{"compound": "CaY2Ni9", "space_group": "R3m", "method": "DFT-r2SCAN", "magnetisation [T]": 0.15, "spin polarisation at Fermi level [%]": -30}
{"compound": "Mg3AgGa2", "space_group": "P4/mmm", "method": "DFT-r2SCAN", "interband ε2 (3 eV)": 11, "interband ε2 (5 eV)": 2.2}